amorphous In-Ga-Zn oxide (In:Ga:Zn = 3:2:1), O atom (bonded to 1 In, 2 Ga and 1 Zn at 1.85 to 2.15 Å), defect-free, quenched sample 4; r²SCAN (remark: such values missed their lab check; a learned potential made the glass); ¹⁷O quadrupolar coupling constant C_Q: -3.14 MHz; η (EFG): 0.47
(101) surface of α-cristobalite SiO2 with 4.9 Q³ silanols/nm², band of the symmetric C-H stretch of CH3 bonded to C (mixed with the antisymmetric C-H stretch of CH3 bonded to N; one mode per cell) at the reacting site before the step O-Hf(NEtMe)(OH)2* + H2O → O-Hf(OH)3* + HNEtMe (earlier: Hf(NEtMe)4 binds at O-H and loses NEtMe as HNEtMe, then H2O replaces the grafted group's NEtMe with OH, releasing HNEtMe (twice)), lateral cell size 1.6 nm²; r2SCAN+rVV10; bond length averaged over the stretching bonds: 1.093 Å; k_∥ (Cartesian, interatomic, along the bond): 29.8 eV/Å²; relative contribution of the named vibration to the band: 56 %
amorphous In-Zn oxide (In:Zn = 1:5), O atom (bonded to 1 In and 4 Zn; to 4 Zn without the defect; 3.46 Å from the defect) at interstitial H (charge +1; as a hydroxyl; nearest metals Zn at 2.3 Å, Zn at 2.3 Å, Zn at 2.6 Å, Zn at 2.6 Å and Zn at 2.7 Å); r²SCAN (remark: such values missed their lab check; a learned potential made the glass; the sign means little, as η is near 1); ¹⁷O quadrupolar coupling constant C_Q: 1.01 MHz; η (EFG): 0.93
IrSi (space group Pnma), free-standing 3.14 nm thick (001) film, 40 atomic layers, both faces Si-terminated and cut 0.89 Å above the next Ir layer, 300 K, current along [100]; PBEsol + non-self-consistent spin-orbit coupling on rescaled r2SCAN geometries (remark: not checked against measurements); ballistic conductance per unit width at E − E_F = -0.2 eV: 7.71 G₀/nm; ballistic conductance per unit width at E − E_F = -0.1 eV: 6.71 G₀/nm; ballistic conductance per unit width at E − E_F = +0.1 eV: 5.63 G₀/nm; ballistic conductance per unit width at E − E_F = +0.2 eV: 5.54 G₀/nm
the reaction SiH3N(CH3)2* → N(CH3)2* + SiH3* on Si-terminated C54-TiSi2(111) precovered with 13.2 F per nm², 1.36 nm² cell; r2SCAN+rVV10//rev-vdW-DF2 (remark: the same calculation in rev-vdW-DF2 missed its lab check on clean surfaces' barriers; the surface itself rearranges; the layer rearranges into a lower form than its reference; it may split as it lands; the layer has a lower arrangement that the search missed; the barrier may be too high, as the path starts above the reactants' lowest state; counts from the reactant's rearranged layer; the top may be too high, as its layer is in a higher form than the reactant's; the search may have missed a lower arrangement of the layer; may include a further rebuilding of the surface; the layer is metastable); E_a from the adsorbed reactant: 1.83 eV
the reaction HCOOH* → HCO* + OH* on Ir(211) precovered with 1.6 hfac per nm², 1.82 nm² cell, hfac: hexafluoroacetylacetonate; RPBE//rev-vdW-DF2 (remark: the barrier may be too high, as the path starts above the reactants' lowest state; the clean surface's cell may differ in width); transition-state energy relative to that on the clean surface, both referenced to the gas phase: 0.36 eV
Si(100)-2×1 surface saturated with H–Si–Si–OH dimers, all oriented the same way within a row, S atom (in COS; bonded to C) of reacted COS (inserted into a surface Si-Si bond), coverage 0.85 × 10¹⁴ cm⁻²; r2SCAN on r2SCAN+rVV10 geometries (remark: the surface is metastable, as it has a lower form; other products may be lower); net Bader charge of the sulfur atom in the ground state: 0.17 e
RuO2/AlN/RuO2 stack in short circuit ((0001)-oriented wurtzite film, O-terminated (101) electrodes), 8 cation planes thick, rutile RuO2 strained to fit the film, single domain, polarized from bottom to top, with one N vacancy in the outermost layer at the top interface, one per 50 Å², neutral cell; LDA on r2SCAN+rVV10 geometries (remark: not checked against measurements; an electrode reconstructed); VFE (uncorrected, relative to N2 at 0 K): 4.28 eV
In2O3 (Ia-3) with S on 2.08% of the O sites (9.5×10²⁰ cm⁻³), periodic array of neutral dopants, at the undoped r2SCAN lattice, no spin-orbit coupling; LAK on r2SCAN geometries (remark: not checked against measurements); ΔE_VBM (doped minus undoped, host cores aligned): -0.020 eV; remaining spectral weight at the top of the valence band: 91 %; S contribution to the valence band maximum: 6.9 %; ΔE_C on doping (host-core aligned): 0.091 eV; retained spectral weight at the conduction band minimum (CBM): 97 %; S character at the bottom of the conduction band: 1.1 %
interstitial O in amorphous In-Ga-Zn oxide (In:Ga:Zn = 2:1:2), at a site where it rests at charge 0 as a peroxide ion, with O bonded to Ga at 1.93 Å, In at 2.32 Å, In at 2.50 Å, and O bonded to Ga at 1.99 Å, Zn at 2.05 Å; DD-PBE0 (remark: a learned potential made the glass; not checked against measurements, and a related check on crystals missed; a single hole may be bound too weakly; one site in one model; includes a lasting rearrangement of the glass); effective U of the defect: -0.96 eV
attack by the O atom of aqueous NH2OH on SnO2 (modeled by the Sn(OH)3-OSn(OH)3 cluster) with rupture of the Sn–O bond, pathway with the entering group first bound to the metal, at 1 M etchant with 3 more explicit waters; LC-ωPBE-D3(BJ)/SMD//B3LYP-D4 (remark: this method missed its lab check; the metal has fewer neighbors than in many solids, so may react far more easily than its film; the metal may hold too few waters; ωB97M-V's barriers on metals are below measured ones; forms with a further bridge, which can be much lower, were left out); largest free energy barrier at 25 °C measured from the reactants or any preceding minimum: 38.5 kJ/mol; log10 of the Eyring rate constant per bond (s⁻¹) at 25 °C and 1 M etchant: 6.1
solid Os(C10H22N2)O2 (C10H22N2 has SMILES CC(C)(C)[N-]CC[N-]C(C)(C)C), molecular crystal, space group Pbcn, 4 formula units per primitive cell; rev-vdW-DF2 (remark: this method missed its lab check on differences between like compounds; melting and decomposition are ignored; this method overstates metal-organics' vapor pressures, on average over tenfold; this functional's sublimation energies depend on the pseudopotentials); decimal logarithm of the saturated vapour pressure in Pa at 25 °C: -3.7; decimal logarithm of the saturated vapour pressure in Pa at 100 °C: 0.3; decimal logarithm of the saturated vapour pressure in Pa at 150 °C: 2.2; decimal logarithm of the saturated vapour pressure in Pa at 200 °C: 3.6; solid–vapour equilibrium temperature at 1 Torr: 421 K
Ni3Si (space group Pm-3m), interstitial Na atom; r²SCAN (remark: not checked against measurements; it pushes an atom of Ni off its site); heat of solution of Na from bulk sodium: 6.20 eV
Hf0.5Zr0.5O2/SiO2/Si(001), Si atom (bonded to 4 O at 1.60 to 1.68 Å; 3.9 Å from the defect's centre; 2.6 Å into the amorphous SiO2 from the SiO2/Hf0.5Zr0.5O2 interface nearest the channel's lower face) at interstitial H (charge +1; 2.8 Å into the amorphous SiO2 from the SiO2/Hf0.5Zr0.5O2 interface nearest the channel's lower face) in a stack; PBEsol ΔSCF on HSE06 geometries (remark: atoms' shifts narrowly missed their lab check; one small model of the interface; a final state kept from drawing electrons into an empty level; the frozen core made Si's shifts 12% too large in test molecules); Si 2p binding energy shift with respect to the same atom without the defect: 0.21 eV; Si 2p binding-energy shift excluding final-state screening, vs. the same atom with no defect: 0.22 eV; final-state relaxation contribution to the Si 2p BE shift vs. the same atom with no defect: -0.01 eV
Ga-Zn-O in the amorphous phase (Ga:Zn at. ratio 5:1), O atom (bonded to 2 Ga and 1 Zn; 2.87 Å from the defect) at an O vacancy (charge 0; the missing O was bonded to 2 Ga and 1 Zn; nearest metals Ga at 1.3 Å, Zn at 1.8 Å, Ga at 2.4 Å, Ga at 2.9 Å and Zn at 3.5 Å); HSE06 on r2SCAN geometries (remark: such values missed their lab check; a learned potential made the glass); ¹⁷O quadrupolar coupling constant C_Q: 6.19 MHz
indium at the Σ9 (114)[1-10] symmetric tilt grain boundary in fcc copper, one segregated atom for every 1.08 nm² of boundary; RPBE (remark: only its sign in r2SCAN was checked against measurements); Rice-Wang change in work of separation per solute atom, solute left in its as-cleaved position (negative if embrittling): -0.42 eV
TiN(111) slab with a full monolayer of NH at the lattice sites of the next N layer, band of the N-H stretch of hydrogen-bonded NH bonded to three Ti (2 modes per cell) at the reacting site after the step N-H* + MoO2Cl2 → N-MoO2Cl* + HCl, lateral cell size 0.9 nm²; r2SCAN+rVV10 (remark: such values missed their lab check in r2SCAN+rVV10; an idealized termination; the product may have lower forms); intensity-weighted average harmonic wavenumber: 3447 cm⁻¹; harmonic freq. (deuterated, H → D): 2521 cm⁻¹
monoclinic Ga2O3, complex of Ca on the Ga site and an O-site vacancy, charge +2, spin 1/2, on the Ga site with 4 O at a mean 1.84 Å and the O site with 3 Ga at a mean 1.91 Å, about C1 symmetry, nucleus: Ga with 6 O at 1.92 to 2.08 Å, 2.06 Å from the atom with the most spin; r2SCAN on HSE06 geometries (remark: the isotropic part lacks core polarization; in a test radical the isotropic part was over 25% off the all-electron value); isotropic hyperfine parameter a(⁶⁹Ga): -49.5 MHz; anisotropic part (A∥ − a_iso)/2 of the ⁶⁹Ga hyperfine interaction: -0.51 MHz
non-crystalline In–Ga–Zn oxide with [In]:[Ga]:[Zn] = 2:1:3, O atom (bonded to 3 In and 1 Ga; to 3 In without the defect; 2.71 Å from the defect) at interstitial H (charge +1; as a hydroxyl; nearest metals Zn at 2.3 Å, Ga at 2.5 Å, Ga at 2.6 Å, In at 2.6 Å and In at 2.9 Å); LAK on r2SCAN geometries (remark: such values missed their lab check; a learned potential made the glass); ¹⁷O quadrupolar coupling constant C_Q: 1.49 MHz
amorphous In-Zn oxide (In:Zn = 1:3), O atom (neighbours Zn at 1.96 Å (which has 4 O), In at 2.08 Å (5 O), In at 2.15 Å (6 O), Zn at 2.26 Å (4 O)), defect-free, quenched sample 5, 1 eV broadening, energy scale calibrated to ZnO's measured peak; r2SCAN with half a core hole (remark: such values missed their lab check; a learned potential made the glass); oxygen K-edge XAS onset (0.25 Mb cross-section threshold): 531.31 eV; intensity-weighted mean energy of the O K-edge absorption (528–548 eV): 538.24 eV; photon energy of the 1st of 3 absorption maxima at the oxygen K edge: 534.3 eV; O K-edge XAS peak position (peak 2 of 3): 537.5 eV; photon energy at the 3rd of 3 O K-edge absorption maxima: 541.1 eV
clean Au(100) surface after uptake of 0.7 I atoms/nm², lateral cell area of 1.34 nm²; rev-vdW-DF2//r2SCAN+rVV10 (remark: r2SCAN+rVV10 missed its lab check on level shifts); WF: 5.30 eV; work function change upon surface modification: -0.01 eV
ordered Hf0.5Zr0.5O2 (space group Pc), complex of W on the Hf site and Y on the Hf site, polar orthorhombic phase, Hf and Zr in alternate (001) planes, charge -1, spin 1, about C1 symmetry, nucleus: Y with 7 O at 2.16 to 2.35 Å, part of the defect, 3.51 Å from the atom with the most spin; DD-PBE0 on HSE06 geometries; integrated spin magnetization in the atom's Voronoi volume: 0.002 electrons
non-crystalline In–Ga–Zn oxide with [In]:[Ga]:[Zn] = 2:1:1, In atom (bonded to 5 O at 2.12 to 2.20 Å), undefected host, quenched structure no. 8; HSE06 on r2SCAN geometries (remark: such values missed their lab check, which had only other elements; a learned potential made the glass); C_Q(¹¹⁵In): -88 MHz
amorphous InGaZnO4 of low density (4.75 g/cm³), O atom (neighbours Ga at 1.91 Å (which has 4 O), Zn at 2.02 Å (4 O), In at 2.18 Å (4 O), In at 2.21 Å (5 O); 3.13 Å from the defect) at an O vacancy with one H 3.1 Å away (charge 0; as H on metal; the missing O was bonded to 1 In, 1 Ga and 1 Zn; the metals nearest to the vacant site are In at 1.7 Å, Zn at 2.2 Å, Zn at 3.2 Å, In at 3.4 Å and Ga at 3.4 Å); r²SCAN (remark: a learned potential made the glass; this form is never the stable one in HSE06); l = 0 component of the spin population in the atom's PAW augmentation sphere: 0.007 electrons; p-projected spin density integrated over the atomic PAW sphere: 0.055 electrons
non-crystalline In–Ga–Zn oxide with [In]:[Ga]:[Zn] = 10:1:1, O atom (bonded to 2 In and 1 Ga; 3.43 Å from the defect) at an O vacancy holding one H (charge -1; as H on metal; the missing O was bonded to 2 In and 1 Ga; nearest metals In at 1.6 Å, In at 2.1 Å, Ga at 2.4 Å, Zn at 3.6 Å and In at 3.9 Å); r²SCAN (remark: such values missed their lab check; a learned potential made the glass; it may ionize in a larger cell; metals trap two of the electrons, and in HSE06 such forms are almost never as stable as charge +1); ¹⁷O quadrupolar coupling constant C_Q: 4.76 MHz; η (EFG): 0.58
4H-SiC (space group P63mc), Si on C's site next to interstitial F, 4H polytype, charge +3, on the C site with 4 Si at 1.89 Å; r²SCAN; 2-atom average of the C net atomic charge (Bader) at 3.2 Å from the defect center: -2.73 e; 2-atom average of the C net atomic charge (Bader) at 3.3 Å from the defect center: -2.71 e; 3-atom average of the Si net atomic charge (Bader) at 3.4 Å from the defect center: 2.75 e; Q_C (Bader, single atom at r = 3.5 Å from the defect centre): -2.72 e; Q_C (Bader, single atom at r = 4.4 Å from the defect centre): -2.80 e; Q_Si (Bader, single atom at r = 4.4 Å from the defect centre): 2.63 e
Ti3SiC2 (space group P6_3/mmc), In on the Si site; PBEsol on r2SCAN geometries (remark: not checked against measurements); solution energy of In relative to bulk In and bulk Si: 1.03 eV
Pca2₁ Hf0.5Zr0.5O2 with Sr on 3.12% and Ta on 6.25% of the cation sites, zero stress, one Zr15Hf14Ta2SrO64 special quasirandom structure (SQS); r2SCAN+rVV10; effective coordination number around Ta: 6.7; mean bond distance of Ta to its bonded neighbours: 2.049 Å; effective coordination number around Hf: 6.7; mean bond distance of Hf to its bonded neighbours: 2.132 Å; effective coordination number around Zr: 6.7; mean bond distance of Zr to its bonded neighbours: 2.144 Å
amorphous In-Ga oxide (In:Ga = 2:1), O atom (neighbours Ga at 1.83 Å (which has 4 O), Ga at 1.88 Å (4 O), In at 2.45 Å (7 O), In at 2.62 Å (6 O)), defect-free, quenched sample 1, 1 eV broadening, energy scale calibrated to ZnO's measured peak; r2SCAN with half a core hole (remark: not checked against measurements; a learned potential made the glass); σ_peak (O K-edge absorption, 1st of 3 peaks): 1.12 Mb; absolute height of the 2nd of 3 peaks in the oxygen K-edge absorption spectrum: 1.09 Mb; O K-edge absorption cross section at the 3rd of 3 peaks: 0.58 Mb
C2H6 adsorbed on bare rutile SnO2(110), coverage 0.78 per nm², intact; HSE06-D3//r2SCAN+rVV10 (remark: depends on the slab's thickness); E_ads (negative for stable adsorption): -0.56 eV
(21-31) twin in hcp Ru doped with Nb at the boundary, solute on the Ru site 2.4 Å away from the interface plane, boundary area of 0.93 nm² per solute atom; r²SCAN (remark: this method missed its lab check); E_seg vs. substitutional solute in bulk Ru (E_seg < 0: segregation favored): -0.39 eV
cubic Y2O3 (space group Ia-3), N on O's site next to a vacancy of O, charge 0, spin 1/2, about C1 symmetry, nucleus: O with 4 Y at 2.22 to 2.35 Å, 2.22 Å from the atom with the most spin; PBEsol on HSE06 geometries; isotropic hyperfine parameter a for ¹⁷O: -12.6 MHz; A_dip(¹⁷O) (A∥ = A_iso + 2A_dip): -2.92 MHz; ¹⁷O C_Q: 0.77 MHz; integrated spin magnetization in the atom's Voronoi volume: 0.052 electrons